{"compound": "Mn2Rh5SiB2", "space_group": "P4/mbm", "method": "r²SCAN", "relative change in magnetic moment per unit volumetric strain, (dM/M)/(dV/V)": 0.32, "K [GPa]": 233}
{"compound": "TiVCrMn", "space_group": "P4mm", "method": "r²SCAN", "relative change in magnetic moment per unit volumetric strain, (dM/M)/(dV/V)": 2.47, "K [GPa]": 83.1}
{"compound": "Sc6MnCu5", "space_group": "Immm", "method": "r²SCAN", "relative change in magnetic moment per unit volumetric strain, (dM/M)/(dV/V)": 0.55, "K [GPa]": 88.5}
{"compound": "TiFeAl5", "space_group": "P4/mmm", "method": "r²SCAN", "relative change in magnetic moment per unit volumetric strain, (dM/M)/(dV/V)": 3.07, "K [GPa]": 111}
{"compound": "V3Cr3Mn2", "space_group": "Pmmm", "method": "r²SCAN", "relative change in magnetic moment per unit volumetric strain, (dM/M)/(dV/V)": 2.21, "K [GPa]": 103}
{"compound": "Mo2O5", "space_group": "I-4", "method": "r²SCAN+U", "relative change in magnetic moment per unit volumetric strain, (dM/M)/(dV/V)": 1.37, "K [GPa]": 145}
{"compound": "GdNiGe3", "space_group": "Cmmm", "method": "r²SCAN", "relative change in magnetic moment per unit volumetric strain, (dM/M)/(dV/V)": 0.02, "K [GPa]": 104}
{"compound": "La2CuZnO6", "space_group": "R-3", "method": "r²SCAN", "relative change in magnetic moment per unit volumetric strain, (dM/M)/(dV/V)": 0.06, "K [GPa]": 167}